MnP4O12 (Pbcn, no. 60) | r2SCAN+U (remark: the magnetic order is undecided) | maximum atomic magnetic moment μ_max: 2.57 μ_B | spontaneous magnetization: 0.15 T | min(E_non-FM) − EFM: 0.0 meV per magnetic atom
Be2(BO3)F (R-3c) | r²SCAN | net spin moment: 0.00 μ_B/atom
CuMn2V3(PO4)6 (P1, no. 1), (1 0 -1) face | r²SCAN | surface energy γ: 0.70 J m-2
CaY2Se2S2 (P2/m, no. 10) | HSE | theoretical energy gap: 2.38 eV